| Crystal | Case | Functional | Remark | Result |
|---|---|---|---|---|
| amorphous ternary oxide containing indium and gallium in a mole ratio of 1 to 5 | O atom (bonded to 1 In and 2 Ga; 3.97 Å from the defect) at an O vacancy holding one H (charge -1; as H on metal; the missing O was bonded to 3 Ga; nearest metals Ga at 2.0 Å, Ga at 2.2 Å, Ga at 2.2 Å, Ga at 3.4 Å and In at 3.5 Å) | HSE06 on r2SCAN geometries | such values missed their lab check; a learned potential made the glass; it may ionize in a larger cell; metals trap two of the electrons, and in HSE06 such forms are almost never as stable as charge +1 | quadrupole coupling C_Q of ¹⁷O 5.01 MHz |
| amorphous ternary oxide containing indium and zinc in a mole ratio of 5 to 1 | O atom (bonded to 3 In; 3.81 Å from the defect) at an O vacancy holding one H (charge +1; as H on metal; the missing O was bonded to 3 In and 1 Zn; nearest metals In at 1.8 Å, In at 2.0 Å, Zn at 2.2 Å, In at 2.4 Å and In at 3.4 Å) | LAK on r2SCAN geometries | such values missed their lab check; a learned potential made the glass; includes a lasting rearrangement of the glass | quadrupole coupling C_Q of ¹⁷O 5.03 MHz |
| amorphous InGaZnO4 of low density (5.53 g/cm³) | O atom (bonded to 2 In and 1 Ga; 2.93 Å from the defect) at an O vacancy with one H 2.7 Å away (charge -1; as H on metal; the missing O was bonded to 2 In and 1 Zn; the metals nearest to the vacant site are Zn at 1.7 Å, In at 1.7 Å, In at 2.3 Å, Zn at 3.2 Å and In at 3.3 Å) | DFT-r2SCAN | such values missed their lab check; a learned potential made the glass; metals trap two of the electrons, and in HSE06 such forms are almost never as stable as charge +1 | quadrupole coupling C_Q of ¹⁷O 4.19 MHz; field-gradient asymmetry η 0.23 |
| amorphous ternary oxide containing gallium and zinc in a mole ratio of 1 to 1 | O atom (bonded to 2 Ga and 2 Zn; 2.63 Å from the defect) at an O vacancy holding one H (charge -1; as H on metal; the missing O was bonded to 2 Ga and 2 Zn; nearest metals Ga at 1.7 Å, Zn at 2.1 Å, Ga at 2.3 Å, Zn at 2.4 Å and Zn at 2.8 Å) | HSE06 on r2SCAN geometries | such values missed their lab check; a learned potential made the glass; it may ionize in a larger cell; metals trap two of the electrons | quadrupole coupling C_Q of ¹⁷O 2.36 MHz |